DFT results

RbLi2O3 (rubidium lithium oxide) in Imm2 by DFT (r2SCAN) → V/N 14.0 A^3/atom
Ge4N8SiSn in R3m by HISS → calculated lowest direct band-gap energy E_dir 3.445 eV
Na2Li2SnO4 in C2/m by DFT (r2SCAN) → CBM effective mass 0.40 m_0
intermetallic HfPdAgAl in F-43m by LAK → ΔE_f -0.34 eV atom⁻¹
MgYPdCu in F-43m by DFT (PBEsol) → electronic DOS in a window of about ±0.2 eV centered on the Fermi energy 0.618 states/eV per atom, mean carrier speed at the Fermi energy 5.912 10⁵ m/s, arithmetic mean of the Voigt and Reuss shear moduli 22.94 GPa, E_VRH 63.25 GPa, C11 119.3 GPa, C12 70.69 GPa
ZrVSb (zirconium vanadium antimonide) in I4/mmm by r2SCAN+SOC → V/N 19.5 A^3/atom
HfPt2Si2 in I4/mmm, on the lattice of HfNi2Si2 by MACE-MPA-0 (machine-learned potential) (remark: without LO-TO splitting) → highest optical phonon frequency at Γ 729 cm-1
Cd7S5Se2 in R3m by DFT (PBEsol) → CBM effective mass 0.09 m_0